Simulation summary

1. anatase (TiO<sub>2</sub>)_8 containing 7 substitutional Ge at Ti positions, space group P-42m, single quasi-random configuration, relaxed stress-free cell: r2SCAN+rVV10 (remark: not checked against measurements) mean bond length of Ge 1.887 Å, shortest bond of Ge 1.872 Å, effective coordination number of Ge 6, largest displacement of Ge from its ideal site 0.03 Å, mean bond length of Ti 1.934 Å, shortest bond of Ti 1.926 Å
2. anatase (TiO<sub>2</sub>)_8 containing 3 substitutional Ge at Ti positions, single SQS, zero stress, space group P2: r2SCAN+rVV10 (remark: not checked against measurements) mean bond length of Ge 1.893 Å, effective coordination number of Ge 6, mean bond length of Ti 1.943 Å, effective coordination number of Ti 6
3. anatase GeO2, stress-free, space group I41/amd: r2SCAN+rVV10 (remark: not checked against measurements) mean bond length of Ge 1.885 Å, effective coordination number of Ge 6